crystal; space group; case; functional; remark; result
As2Se3; C2/m; Na_As defect (6-fold site), on 1 of 12 sublattice sites; MACE-MPA-0 (machine-learned potential); doubtful: it includes the strain energy of another functional's geometry; substitution energy -1.11 eV
RhTeBr; P3m1; sheet, 1 layer; PET-OMat-S+D3(BJ) (machine-learned potential); -; enthalpy of formation -0.44 eV per atom
Sn3PtS7Te; R3m; neutral V_S defect (site 2 of 3), relative to the pure elements, supercell of 24 atoms; TM; doubtful: it includes the strain energy of another functional's geometry; E_form 1.71 eV
Te4O9; R-3; As_Te defect (6-fold site), on 1 of 8 sublattice sites; HSE06+D3(BJ); -; "computed widest DOS gap near the Fermi level E_F 3.330 eV; computed energy gap between occupied and unoccupied states 0.000 eV"